Simulation summary

With r²SCAN+U, we obtain for barium titanium vanadium oxide (Ba3Ti2VO9) [#12] a net spin moment of 0.00 Bohr magnetons per atom.
With r²SCAN+rVV10, we obtain for lithium thallium ruthenium bromide (LiTlRuBr6) [#149] a net spin moment of 0.00 Bohr magnetons per atom.
Calculations on Rb2NpIr3O12 [R-3m] with r2SCAN meta-GGA yield a net spin moment of 0.03 Bohr magnetons per atom.
Calculations on Sr2MnCrO6 [P4/mmm] with r²SCAN+U yield a net spin moment of 0.10 Bohr magnetons per atom.
With r²SCAN+rVV10, we obtain for Mn2GeSe4 [I-42m] a net spin moment of 0.00 Bohr magnetons per atom.
With r2SCAN meta-GGA, we obtain for Zr3AuZn8 [R3m] a net spin moment of 0.14 Bohr magnetons per atom.
With r²SCAN+rVV10, we obtain for manganese bismuth telluride (Bi2MnTe4) [#12] a net spin moment of 0.00 Bohr magnetons per atom.
Calculations on the Sc-Mn-Ga compound ScMn2Ga4 [#139] with r2SCAN meta-GGA yield a net spin moment of 0.00 Bohr magnetons per atom.